First-principles data

Within LDA, D022 Al₃V [I4/mmm] (remark: doubtful) is found to have a near-Fermi-level density of states (DOS, window half-width ≈ 0.2 eV) of 0.202 states/eV per atom.
Ta3HfC4 [I4/mmm] (on the lattice of Ta3NbC4) was studied in r²SCAN, where its near-Fermi-level density of states (DOS, window half-width ≈ 0.2 eV) equals 0.265 states/eV per atom.
Within LDA, rhombohedral TiMoC₂ [R3̄m] is found to have a near-Fermi-level density of states (DOS, window half-width ≈ 0.2 eV) of 0.339 states/eV per atom and an average electron speed at the Fermi level of 5.173 10⁵ m/s.
Within GGA-PBEsol, α-Sn [Fd-3m] (+1% biaxial strain in the (001) plane) is found to have a near-Fermi-level density of states (DOS, window half-width ≈ 0.2 eV) of 0.075 states/eV per atom, a G_VRH of 21.67 GPa, a Hill Young's modulus EH of 55.14 GPa, a ν_VRH of 0.273, a longitudinal sound velocity vl (polycrystalline) of 3.515 km/s and a shear sound speed (polycrystalline) of 1.965 km/s. Measurements on unstrained Sn (I41/amd) find a longitudinal speed of sound of 3.3 km/s (isotropic) and a transverse speed of sound of 1.67 km/s (293 K, isotropic solid). Measurements on unstrained Sn (beta (white tin), I41/amd) find a Poisson's ratio of 0.33. Measurements on unstrained Sn (body-centred tetragonal, I41/amd) find a Young's modulus of 55 GPa. Measurements on unstrained Sn (tetragonal, I41/amd) find a shear modulus of 18 GPa (298 K).
Within WC, CoGa3 [P4/mmm] is found to have a near-Fermi-level density of states (DOS, window half-width ≈ 0.2 eV) of 0.489 states/eV per atom and an average electron speed at the Fermi level of 6.158 10⁵ m/s.
Within GGA-PBEsol, cubic W₃Ta [Pm3̄m] (fixed TaCo₃ cell) is found to have a near-Fermi-level density of states (DOS, window half-width ≈ 0.2 eV) of 0.853 states/eV per atom, an average electron speed at the Fermi level of 5.418 10⁵ m/s, a ħω_p (directional average) of 11.63 eV and a mean ρ0 × λ over crystal directions of 3.441 10⁻¹⁶ Ω m².
cubic InNa [Fd3̄m] was studied in GGA-PBEsol, where its near-Fermi-level density of states (DOS, window half-width ≈ 0.2 eV) equals 0.237 states/eV per atom, its average electron speed at the Fermi level equals 7.510 10⁵ m/s, its ħω_p (directional average) equals 3.684 eV and its mean ρ0 × λ over crystal directions equals 29.20 10⁻¹⁶ Ω m².
AlTi₂N MAX phase ((0001) in-plane biaxial strain of +1%) was studied in GGA-PBE, where its near-Fermi-level density of states (DOS, window half-width ≈ 0.2 eV) equals 0.483 states/eV per atom, its strain energy per atom equals 2.415 meV/atom and its direction-averaged in-plane stress σip (positive for tension) equals 3.143 GPa.
Within r²SCAN, hexagonal AlMo₂N [P6₃/mmc] (fixed Ti₂AlN cell) is found to have a near-Fermi-level density of states (DOS, window half-width ≈ 0.2 eV) of 0.900 states/eV per atom.
Within LDA, tetragonal Zr₂Si [I4/mcm] is found to have a near-Fermi-level density of states (DOS, window half-width ≈ 0.2 eV) of 0.501 states/eV per atom.
cubic RuTi [Pm3̄m] (fixed VRu cell) was studied in PBE+SOC, where its near-Fermi-level density of states (DOS, window half-width ≈ 0.2 eV) equals 0.253 states/eV per atom and its average electron speed at the Fermi level equals 7.626 10⁵ m/s.
WTaC2 [P3m1] was studied in GGA-PBEsol, where its near-Fermi-level density of states (DOS, window half-width ≈ 0.2 eV) equals 0.605 states/eV per atom, its average electron speed at the Fermi level equals 3.705 10⁵ m/s, its ħω_p (directional average) equals 4.489 eV, its Drude plasma frequency for light polarized in the basal plane equals 3.418 eV, its Drude plasma frequency for light polarized along c equals 6.090 eV and its mean ρ0 × λ over crystal directions equals 11.04 10⁻¹⁶ Ω m².
diamond-cubic Ge [Fd3̄m] was studied in GGA-PBEsol, where its near-Fermi-level density of states (DOS, window half-width ≈ 0.2 eV) equals 0.018 states/eV per atom, its G_VRH equals 48.07 GPa, its Hill Young's modulus EH equals 116.6 GPa, its energy with respect to the hexagonal diamond structure equals -16.87 meV/atom, its ν_VRH equals 0.213 and its empirical-model Hv equals 7.259 GPa. Measurements on it find a shear modulus of 52 GPa (300 K), a Young's modulus of 132 GPa, a Poisson's ratio of 0.28 and a microindentation hardness of 7.644 GPa.
Heusler LuCu2In [Fm-3m] was studied in LDA, where its near-Fermi-level density of states (DOS, window half-width ≈ 0.2 eV) equals 0.318 states/eV per atom and its average electron speed at the Fermi level equals 7.254 10⁵ m/s.
Within GGA-PBEsol, cubic SnPdMgLi [F4̄3m] is found to have a near-Fermi-level density of states (DOS, window half-width ≈ 0.2 eV) of 0.268 states/eV per atom, an average electron speed at the Fermi level of 9.807 10⁵ m/s, a G_VRH of 41.67 GPa, a Hill Young's modulus EH of 107.2 GPa, a stiffness matrix element C11 of 109.0 GPa and a stiffness matrix element C12 of 70.85 GPa.
Within r2SCAN+rVV10, rock-salt ZnSe (remark: doubtful) is found to have a near-Fermi-level density of states (DOS, window half-width ≈ 0.2 eV) of 0.182 states/eV per atom.
tetragonal Hf₂Ge [I4/mcm] was studied in GGA-PBE (remark: doubtful: the k-mesh, or the interpolation on it, may be too coarse), where its near-Fermi-level density of states (DOS, window half-width ≈ 0.2 eV) equals 0.348 states/eV per atom.
Within GGA-PBEsol, trigonal Al₃N₂P [P3m1] (fixed Ga₃N₂P cell) is found to have a near-Fermi-level density of states (DOS, window half-width ≈ 0.2 eV) of 0.103 states/eV per atom, a mean ρ0 × λ over crystal directions of 54.64 10⁻¹⁶ Ω m² and a ρλ figure of merit for basal-plane transport of 45.96 10⁻¹⁶ Ω m².
Within rev-vdW-DF2, tetragonal Cu₂LiP₂ [I4/mmm] is found to have a near-Fermi-level density of states (DOS, window half-width ≈ 0.2 eV) of 0.195 states/eV per atom.
H-phase AlTi₂C was studied in GGA-PBEsol, where its near-Fermi-level density of states (DOS, window half-width ≈ 0.2 eV) equals 0.336 states/eV per atom.
Within GGA-PBE, 1T-TiLiS₂ ((112̄0) in-plane biaxial strain of +1.6%, no out-of-plane cell relaxation) is found to have a near-Fermi-level density of states (DOS, window half-width ≈ 0.2 eV) of 0.558 states/eV per atom, an average electron speed at the Fermi level of 3.412 10⁵ m/s, a ħω_p (directional average) of 3.568 eV, a mean ρ0 × λ over crystal directions of 15.27 10⁻¹⁶ Ω m², a strain energy per atom of 4.235 meV/atom and a direction-averaged in-plane stress σip (positive for tension) of 2.342 GPa.
Within MS2, CsCl-type AlCo is found to have a near-Fermi-level density of states (DOS, window half-width ≈ 0.2 eV) of 0.317 states/eV per atom and an average electron speed at the Fermi level of 2.723 10⁵ m/s.
Within r²SCAN, cubic PdCu [Pm3̄m] (fixed BePd cell) (remark: doubtful) is found to have a near-Fermi-level density of states (DOS, window half-width ≈ 0.2 eV) of 0.552 states/eV per atom.
L12 Pd₃Ti was studied in LDA (remark: doubtful), where its near-Fermi-level density of states (DOS, window half-width ≈ 0.2 eV) equals 0.319 states/eV per atom.